| formula | method | result |
|---|---|---|
| hexagonal AlB₂(0001) grown on tetragonal Si₃Ge(112) [diamond structure (110)] | r²SCAN+rVV10 | minimum interfacial distance 2.03 Å; interfacial dipole 1.23 eV |
| AlB2-type ThNi₂(10-11) grown on rhombohedral Sr₃P₂O₈(01-12), coincidence cell 2 | r²SCAN+rVV10 | minimum interfacial distance 2.39 Å; interfacial dipole 0.977 eV |
| orthorhombic TiSi(001) grown on tetragonal HgCdTe₂(100) [zincblende (110)] | r²SCAN+rVV10 | minimum interfacial distance 2.66 Å; interfacial dipole -0.386 eV |
| hexagonal WN(10-10) grown on orthorhombic LaYO₃(100) | r²SCAN+rVV10 | minimum interfacial distance 1.93 Å; interfacial dipole 1.75 eV |
| full-Heusler Co₂FeAl(110) grown on monoclinic NbAs₂(001) | r²SCAN+rVV10 | minimum interfacial distance 2.35 Å; Φ(film) − Φ(substrate) 0.868 eV |
| cubic VN(100) grown on C-type Lu₂O₃(110) | r²SCAN+rVV10 | minimum interfacial distance 2.06 Å; interfacial dipole 1.04 eV |
| P63/mmc Ru(10-10) on P63/mmc SrAgP(10-10) | r²SCAN+rVV10 | minimum interfacial distance 2.33 Å; interfacial dipole 0.807 eV |
| monoclinic Pt₃Si(110) grown on chalcopyrite CuBS₂(101) | r²SCAN+rVV10 | minimum interfacial distance 2.30 Å; interfacial dipole 0.769 eV |
| orthorhombic Pd₂B(101) grown on pyroxene-type BiGaO₃(001) | r²SCAN+rVV10 | minimum interfacial distance 1.31 Å; interfacial dipole -0.295 eV |
| face-centered cubic Au(110) grown on rhombohedral NaHoS₂(10-14), coincidence cell 3 | r²SCAN+rVV10 | minimum interfacial distance 2.44 Å; interfacial dipole 1.51 eV |
| tetragonal Mo₅Si₃(100) grown on SiO₂(001) [I-42d] | r²SCAN+rVV10 | minimum interfacial distance 1.91 Å |
| Fm-3m NbN(100) on P-4m2 Ga2AsP(100) [zincblende (110)] | r²SCAN+rVV10 | minimum interfacial distance 2.56 Å; interfacial dipole -1.84 eV |
| cubic TiN(100) grown on rhombohedral B₆As(10-11) | r²SCAN+rVV10 | minimum interfacial distance 2.31 Å; interfacial dipole -2.93 eV |
| P213 RhSi(100) on I4/mmm Ba2ZrO4(001) | r²SCAN+rVV10 | minimum interfacial distance 1.66 Å; interfacial dipole 2.51 eV |
| hexagonal Cr₂AlC(0001) grown on hexagonal CdS(11-20), coincidence cell 3 | r²SCAN+rVV10 | minimum interfacial distance 2.29 Å; interfacial dipole 0.420 eV |
| monoclinic BiSe₂(10-1) grown on cubic GaAs(111)A, coincidence cell 3 | r²SCAN+rVV10 | minimum interfacial distance 2.34 Å |
| hexagonal Cd(0001) grown on orthorhombic SrZnO₂(001) | r²SCAN+rVV10 | minimum interfacial distance 2.35 Å; interfacial dipole 0.813 eV |
| orthorhombic PtSi(011) grown on tetragonal SnO₂(101) | r²SCAN+rVV10 | minimum interfacial distance 1.61 Å; interfacial dipole -0.547 eV |
| cubic Ca(111) grown on trigonal BaMg₂As₂(0001) | r²SCAN+rVV10 | minimum interfacial distance 3.11 Å; interfacial dipole 0.216 eV |
| cubic NbN(100) grown on cubic Ge(100) | r²SCAN+rVV10 | minimum interfacial distance 2.67 Å; interfacial dipole -1.67 eV |
| cubic ScS(100) grown on B1 KF(100) | r²SCAN+rVV10 | minimum interfacial distance 2.58 Å; interfacial dipole 3.22 eV |
| hexagonal NbN(10-10) grown on cubic InSb(100) | r²SCAN+rVV10 | minimum interfacial distance 2.25 Å; interfacial dipole 1.63 eV |
| hexagonal Mg(0001) grown on rhombohedral NaYS₂(0001), coincidence cell 4 | r²SCAN+rVV10 | minimum interfacial distance 2.57 Å; interfacial dipole 2.14 eV |
| Pm-3m VIr3(100) on Pm-3m SrTiO3(110), fit 3 | r²SCAN+rVV10 | minimum interfacial distance 1.94 Å; interfacial dipole 1.18 eV |